Calculated properties

compound & symmetry & case & theory & remark & result \\
\hline
anatase TiO2 & - & complex of Mg on the Ti site and H in an interstitial position, charge 0, spin 1/2, about Cs symmetry, nucleus: Ti with 6 O at 1.84 to 2.06 Å, 2.06 Å from the atom with the most spin, the lower in isotropic coupling's size of 2 such & PBEsol on HSE06 geometries & this charge is never the stable one & isotropic ⁴⁷Ti hyperfine coupling a 2.68 MHz; axial ⁴⁷Ti hyperfine coupling b (A∥ = a + 2b) -0.14 MHz; quadrupole coupling eQVzz/h of ⁴⁷Ti 14.2 MHz; net spin on the atom (in its Voronoi cell) -0.022 electrons \\
tetragonal SrTiO3 & I4/mcm, No. 140 & Co on the Ti site, charge -1, spin 2, about C1 symmetry, nucleus: Ti with 6 O at 1.88 to 2.05 Å, 3.89 Å from the atom with the most spin & r²SCAN on HSE06 geometries & hardly checked against measurements for such a metal; the ground state is unsure; some of the distortion may be the host's own; in a test radical the isotropic part was over 25% off the all-electron value & isotropic ⁴⁷Ti hyperfine coupling a -0.87 MHz; axial ⁴⁷Ti hyperfine coupling b (A∥ = a + 2b) -0.39 MHz \\